DFT results

According to PBE, Ga2BAs3 in #156 (at a pressure of 1.5 GPa) has a mean atomic volume of 20 Å^3/atom.